Simulation summary

1. MnN in No. 194: DFT-HSE06 calculated E$_g$ 0.00 eV
2. Ge$_2$S$_5$ in No. 8, NSP calculation: r2SCAN+rVV10 calculated E$_g$ 1.53 eV
3. AlHfVO$_6$ in No. 14: DFT-r2SCAN calculated E$_g$ 3.70 eV
4. SiO$_2$ in No. 36: DFT-HSE06 calculated E$_g$ 7.65 eV [experiment: SiO2 (amorphous, fused silica): band gap = 9.0 eV (298 K)]